Calculated properties

Calculations on a surface Ni atom (bonded to 5 Si, and to Zn of the adsorbate; 0.1 Å below the adsorbate-free surface's top heavy atom) beside intact adsorbed ZnEt2 on bare (010) surface of NiSi (space group Pnma, b < a and b < c) (surface concentration Γ = 0.44 nm⁻²) with r2SCAN+rVV10 (remark: the thin slab distorts; the surface is metastable, as it has a lower form; at best metastable, as a reacted form is lower) yield a shortest Ni-Si bond distance of 2.29 Å, a length of the longest nickel–silicon bond of 2.67 Å and a bond length between surface Ni and adsorbate Zn of 2.65 Å.